Calculated properties

According to r2SCAN with the coupling to phonons, Tc<sub>2</sub>RuC (P-6m2) has an electronic specific heat coefficient γ calculated with r2SCAN of 6.89 mJ/(mol K²).

According to r2SCAN, Ti<sub>3</sub>Tc (Fm-3m) has a formation energy per atom of -0.24 eV per atom.

At the r2SCAN+rVV10 level, PdSiS (Pca2<sub>1</sub>) shows a net magnetic moment μ of 0.00 μB per atom.

According to a learned potential, at 300 K with vibrations, on a structure that the potential relaxed and DFT didn't, BaAu<sub>4</sub>Sn<sub>12</sub> (Im-3) has a vibrationally corrected equilibrium volume at 300 K (machine learning interatomic potential) of 25.80 Å³/atom.

At the r2SCAN+rVV10 level, Y<sub>2</sub>NbO<sub>4</sub>N (Pnma) shows a crystal density of 5.23 g/cm³, a formation energy with respect to competing phases of 39 meV atom⁻¹ and a cohesive energy E<sub>c</sub> of 7.17 eV per atom.

According to r2SCAN, Rb<sub>2</sub>GeCl<sub>2</sub>F<sub>4</sub> (I4/mmm) has a volume per atom of 20.4 Å³/atom.

In experiments on CaMg(PO4)F (C2/c), the refractive index is 1.594 (isokite, at 589 nm, monoclinic). According to r2SCAN, of the electrons alone, at long wavelengths, isokite (CaMg(PO<sub>4</sub>)F) has a refraction index of 1.619 and an optical birefringence of 0.032.

At the r2SCAN, averaged at 300 K level, CaWN2 (P63/mmc) shows a direction-averaged hole mass of 0.23 m_0.

At the evGW0 from r2SCAN level, diiodine pentoxide (P2<sub>1</sub>/c) shows a minimum vertical QP gap in eigenvalue-only self-consistent GW with fixed W (evGW0) of 4.70 eV.

At the r2SCAN level, La<sub>2</sub>ZnO<sub>4</sub> (I4/mmm) shows an electron effective mass m* of 0.59 m_0.

According to r2SCAN, NaW<sub>2</sub>O<sub>6</sub>F (Cc) has a static dielectric constant κ of 36.8.

At the PET-OMat, quasi-harmonic to first order (on a structure that the potential relaxed and DFT didn't) level, DyWN<sub>2</sub> (C2/m) shows an average linear thermal expansion coefficient at 300 K (machine-learning potential) of 5.8 10⁻⁶/K, an average linear CTE (300–1000 K, MLIP) of 6.9 10⁻⁶/K and a mean Grüneisen constant at 300 K using a machine-learned force field of 1.48.

According to HSE06, Rb2Ga12Se13 (P-6) has a theoretical energy band gap of 2.57 eV.

At the r2SCAN, from the optical spectrum level, Pt3Si (I4/mcm) shows a Drude plasma energy ħω_p of 2.57 eV.

According to G0W0 from r2SCAN, alpha-lithium aluminium hydride has a theoretical min. direct gap (G0W0, incl. SOC) of 7.66 eV and a theoretical difference between the direct and fundamental band gaps (G0W0+SOC) of 0.22 eV.

According to r2SCAN+rVV10, K<sub>2</sub>TlAsS<sub>3</sub> (P2<sub>1</sub>3) has a crystal density of 3.79 g/cm³, a formation energy with respect to competing phases of 16 meV atom⁻¹ and a cohesive energy E<sub>c</sub> of 3.23 eV per atom.